MnPdO4 (C2/m), sheet, 2 layers / hybrid DFT (HSE06) (remark: not the ground state) / hole effective mass mh* harmonically averaged over directions 2.691 m0 / maximum atom-resolved spin moment 2.839 μB
La2AsSe (R-3m), neutral O at an interstitial site (O_{i}), 28-atom supercell, elemental reference states / MACE-MPA-0 (machine-learned potential) / ΔEf -3.99 eV
Fe2CoNi2(10-11) surface (R-3m), 8.6 Å thick layer / DFT (r2SCAN) / surface energy 2.38 J m⁻²
AgCuO2(010) surface (P21/c), 8.2 Å thick layer / DFT (PBEsol) / surface energy 1.15 J m⁻²
pyrite-type GeN2 (Pa-3), B dopant on a N site (B_{N}), 1 of 16 replaced / DFT (PBEsol) / substitution energy 1.72 eV
TaCo7 (Fm-3m) / PBEsol+DMFT / highest long-lived on-site d-electron moment in the paramagnetic (PM) phase 0.838 μB / max. instantaneous d moment 1.678 μB
Sc5Ge3 (Fmmm), neutral Sc monovacancy (V_{Sc}) (11-fold site), 32-atom supercell / DFT (r2SCAN) / average outward displacement of the defect's nearest neighbors -0.043 Å / largest atomic shift in the host crystal 0.285 Å
Ba2YO3F (P4/nmm) / r²SCAN+D3(BJ) / atomic volume 18.4 Å³ per atom
PdAu7 (Fm-3m), Pt dopant on a Pd site (Pt_{Pd}), 1 of 4 replaced / DFT-LDA / N(E) within ~0.4 eV of EF 0.291 states/eV per atom
Hf3SnO8 (P2) / SCAN+rVV10 / theoretical max. energy gap near EF 4.312 eV / theoretical electronic gap between occupied and empty levels 4.312 eV
ordered HgS0.5Se0.25Te0.25 (I-42m), As dopant on a Te site (As_{Te}), 1 of 4 replaced / DFT (r2SCAN) / unit-cell parameter a 6.102 Å / c 12.38 Å / average bond length at the dopant site (4 nearest neighbors) 2.561 Å / volumetric strain based on volume per atom -1.562 %
K2FeO6I (Fm-3m), neutral Fe-on-I antisite, 40-atom cell, from the pure elements / DFT (PBEsol) (remark: not the ground state) / ΔEf -0.03 eV